DFT results

DFT (PBEsol) gives cubic Os₂Sc (Fd3̄m) a formation energy of -0.28 eV/atom. DFT (PBEsol) gives trigonal Ag₂In₂MgSr (P3̄m1) a formation energy of -0.30 eV/atom.